Computed values

Q: What does DFT (r2SCAN) give for ordered Ta$_{0.75}$Nb$_{0.25}$C (space group Cmmm, orthorhombic)?
A: The heat of formation is -0.68 eV/atom.

Task: estimate the hybrid DFT (HSE06) result for LaPdBi (space group F-43m) (temperature: 300).
Answer: κ$_L$ along c at 300 K (HSE06, phonon BTE) 3.52 W m-1 K-1

Q: What does r2SCAN+rVV10 give for KAlTe$_2$ (space group I$\bar{4}$2d, tetragonal)?
A: The total magnetic moment per atom is 0.00 Bohr magnetons per atom.

Task: estimate the r2SCAN+rVV10 result for Sb$_2$Se (space group P$\bar{3}$m1, trigonal).
Answer: bulk modulus B 36 GPa

Task: estimate the DFT (r2SCAN) result for Co$_3$Ni$_4$CuSi$_{16}$ (space group R$\bar{3}$m, rhombohedral).
Answer: shear modulus 83 GPa and modulus of elasticity in tension 215 GPa

Q: What does DFT (r2SCAN) give for the (20-21) surface of Mg2TiO3 (space group P63/mmc) (remark: may be polar)?
A: The surface energy σ is 1.61 J/m^2.

Task: estimate the r2SCAN+U result for MgMnF4 (space group Cmmm).
Answer: heat of formation -3.39 eV/atom

Q: What does DFT (r2SCAN) give for Nb$_4$C$_3$O$_2$ (space group P$\bar{3}$m1, trigonal)?
A: The shear modulus is 63 GPa and the modulus of elasticity in tension is 157 GPa.